With DFT-HSE06, we obtain for an O vacancy with added 2 H near the interface of amorphous ZrO2 on amorphous Al2O3 (0.1 Å into the amorphous Al2O3 from interface 1) (remark: one site in one model; this method missed its lab check) an isotropic Zr-91 hyperfine coupling constant of the atom with the largest spin density, charge state -1 of -103.3 MHz.